DFT results

When a rhombohedral Nb2CSb(11-20) slab [R-3m] (thickness t = 11.4 Å) is calculated with MS-PBEl, the density of states within about 0.2 eV of the Fermi energy is 0.665 states/eV per atom.
We ran LDA on a tetragonal V8Sn(101) slab [I4/mmm] (thickness t = 8.6 Å) and found that its density of states within about 0.2 eV of the Fermi energy is 1.179 states/eV per atom.
We ran MS-PBEl on Ti2AlN MAX phase and found that its density of states within about 0.2 eV of the Fermi energy is 0.437 states/eV per atom.
We ran vdW-DF3-opt2 on a rhombohedral Ca2LaAg2Ge2(11-20) slab [R-3m] (thickness t = 11.4 Å) and found that its density of states within about 0.2 eV of the Fermi energy is 0.494 states/eV per atom.
We ran r²SCAN on cubic La2AuGe [Fm-3m] and found that its density of states within about 0.2 eV of the Fermi energy is 1.220 states/eV per atom and its average Fermi velocity is 2.360 10⁵ m/s.
When a trigonal Mg7In2(10-10) slab [P-31m] (thickness t = 9.5 Å) is calculated with HSE06, the density of states within about 0.2 eV of the Fermi energy is 0.346 states/eV per atom.
We ran AM05 on monoclinic Ni3Si4 [C2/m] and found that its density of states within about 0.2 eV of the Fermi energy is 0.333 states/eV per atom.
When the (110) surface of Ru2RhAl3 [P4/mmm] (8.4 Å film) is calculated with r2SCAN-L, the density of states within about 0.2 eV of the Fermi energy is 0.718 states/eV per atom.
When a tetragonal Y2ScIn2(100) slab [P4/mbm] (thickness t = 15.6 Å) is calculated with HSE06, the density of states within about 0.2 eV of the Fermi energy is 0.612 states/eV per atom.
We ran AM05 on an orthorhombic Ti2Cu3Al(010) slab [Cmmm] (thickness t = 19.0 Å) and found that its density of states within about 0.2 eV of the Fermi energy is 0.915 states/eV per atom, its spin polarisation near the Fermi level is 5.16 % and its maximum atom-resolved spin moment is 0.540 μB.
We ran HSEsol on a rhombohedral V3Cr3Ge2(10-10) slab [R32] (thickness t = 7.5 Å) and found that its density of states within about 0.2 eV of the Fermi energy is 0.446 states/eV per atom.
When hexagonal Fe3In [P63/mmc] is calculated with SOGGA, the density of states within about 0.2 eV of the Fermi energy is 0.653 states/eV per atom, the spin polarisation near the Fermi level is -38.99 % and the maximum atom-resolved spin moment is 2.345 μB.
When a tetragonal MnGaGe(100) slab [I4/mmm] (thickness t = 7.8 Å) is calculated with GGA-PBEsol, the density of states within about 0.2 eV of the Fermi energy is 0.538 states/eV per atom and the maximum atom-resolved spin moment is 2.746 μB.
We ran GGA-PBEsol on a (110)-oriented slab of Y2CuGa (thickness ≈ 7 Å, Au substituted for the outermost Ga) and found that its density of states within about 0.2 eV of the Fermi energy is 0.828 states/eV per atom.
We ran GGA-PBEsol on a hexagonal Pt2Zn4AlSi(11-20) slab [P-6m2] (thickness t = 6.3 Å) and found that its density of states within about 0.2 eV of the Fermi energy is 0.339 states/eV per atom.
We ran r²SCAN on a rhombohedral FePtPdNi(11-20) slab [R3m] (thickness t = 5.3 Å) and found that its density of states within about 0.2 eV of the Fermi energy is 0.776 states/eV per atom, its spin polarisation near the Fermi level is -66.56 % and its maximum atom-resolved spin moment is 3.351 μB.